orthorhombic MnFe₂Sn₃ in Cmmm by PET-OMat-S (machine-learned potential) → shear modulus (Hill average) 53.87 GPa, Young's modulus (Hill average) 131.4 GPa, Poisson's ratio (Hill average) 0.220, longitudinal speed of sound in a polycrystal 4.368 km/s, transverse speed of sound in a polycrystal 2.618 km/s, elastic Debye temperature 326.6 K
tetragonal Ca₂Cu₂ZnO₂S₂ in I4/mmm by HSE06 hybrid DFT → calculated smallest direct gap 2.556 eV
monoclinic In₄Ga₂AlAs₇ in C2, -0.8% biaxial strain in the (001) plane by MACE-MPA-0 (machine-learned potential) → volume 26.8 Å³ per atom
hexagonal iron monosilicide in P6₃/mmc, started as NiAs type by MACE-MPA-0 (machine-learned potential) → volume 11.0 Å³ per atom
monoclinic YCu₂BiO₂Se₂ in Cm by SevenNet-0 (machine-learned potential) → formation energy -1.32 eV per atom
monoclinic Pt₁₀CoNi in P2/m by r2SCAN meta-GGA (remark: not the ground state) → spin polarisation near the Fermi level -20.15 %
Ti2Zr2O in P4/mmm by SevenNet-0 (machine-learned potential) → elastic constant C44 46.51 GPa, Poisson's ratio (Hill average) 0.346, longitudinal speed of sound in a polycrystal 6.192 km/s, transverse speed of sound in a polycrystal 3.002 km/s, elastic Debye temperature 392.6 K
monoclinic La₃Cu₂Ge₄ in C2/m, +1.2% uniaxial strain along [100] by MACE-MPA-0 (machine-learned potential) → volume 23.0 Å³ per atom
SnSi4Ge4C in Cm, +0.75% biaxial strain in the (100) plane by r2SCAN meta-GGA → energy relative to the unstrained cell 1.320 meV/atom, mean in-plane stress, positive in tension 1.414 GPa
rhombohedral BeCd₃Te₃S in R3m by DFT (PBEsol) → lowest optical phonon at the zone centre (negative if imaginary) 38.08 cm⁻¹
rhombohedral CaBi₂NbO₆ in R3 by MS2 → reflectance at 589 nm 15.42 %, refractive index at 589 nm 2.174, extinction coefficient at 589 nm 0.455, refractive index at 193 nm 1.846, extinction coefficient at 193 nm 1.778
monoclinic Ag₄Au₄Al in Cm, +2% biaxial strain in the (001) plane by HSE06 hybrid DFT → density of states within about 0.2 eV of the Fermi level 0.250 states/eV per atom, energy relative to the unstrained cell 3.912 meV/atom, mean in-plane stress, positive in tension 1.480 GPa